CaAu3Si (P4/nmm, No. 129) by DFT (r2SCAN) => Drude plasma frequency 5.25 eV, r.m.s. Fermi speed 7.36 ×10⁵ m/s, ρλ 14.0 ×10⁻¹⁶ Ω m², lowest free-carrier plasma energy 4.94 eV, largest intraband plasma frequency 5.82 eV, resistivity × MFP along the best axis 10.9 ×10⁻¹⁶ Ω m²
MnRuRhZn (F-43m, No. 216) by DFT (r2SCAN) => Drude plasma frequency 3.18 eV, r.m.s. Fermi speed 3.02 ×10⁵ m/s, ρλ 15.5 ×10⁻¹⁶ Ω m²
La2NiGe3 (Pmm2, No. 25) by DFT (r2SCAN) => Drude plasma frequency 2.24 eV, r.m.s. Fermi speed 3.59 ×10⁵ m/s, ρλ 39.0 ×10⁻¹⁶ Ω m², lowest free-carrier plasma energy 2.17 eV, largest intraband plasma frequency 2.36 eV, resistivity × MFP along the best axis 37.6 ×10⁻¹⁶ Ω m²
HfFe4In (F-43m) by DFT (r2SCAN) => Drude plasma frequency 2.92 eV, r.m.s. Fermi speed 2.18 ×10⁵ m/s, ρλ 15.7 ×10⁻¹⁶ Ω m², transport spin polarization P_t 41 %